DFT results

harmonic transition-state theory on optB88-vdW//rev-vdW-DF2 run on the reaction CH3CH2CH* → CH3CH2C* + H* on Si-terminated Mo5Si3(110) (remark: the same calculation in rev-vdW-DF2 missed its lab check on barriers) finished: log10 of the forward rate coefficient in s⁻¹ at 200 °C = 8.0, log10 of the forward rate coefficient in s⁻¹ at 300 °C = 8.9, log10 of the forward rate coefficient in s⁻¹ at 400 °C = 9.5, log10 of the backward rate constant in site⁻¹ s⁻¹ at 300 °C and unit coverages = 4.8